Computed values

At the HSE06 (partly with r2SCAN force constants) + T-matrix and Boltzmann transport level, a Hf_C center in 4H-silicon carbide (4H, C h-site, q = 0, off-site relaxed Hf, akin to an interstitial plus adjacent vacancy, n_def = 1 × 10^20 cm^-3) (remark: the same calculation in r2SCAN missed its lab check; from a small supercell, whose images affect the defect strongly) shows an average phonon-defect scattering rate at 2 THz due to the mass difference only of 3.9 ns⁻¹, an average phonon-defect scattering rate at 3 THz due to the mass difference only of 46 ns⁻¹, an average phonon-defect scattering rate at 4 THz due to the mass difference only of 610 ns⁻¹, an average phonon-defect scattering rate at 6 THz due to the mass difference only of 140 ns⁻¹, an average phonon-defect scattering rate at 8 THz due to the mass difference only of 65 ns⁻¹ and an average phonon-defect scattering rate at 12 THz due to the mass difference only of 79 ns⁻¹.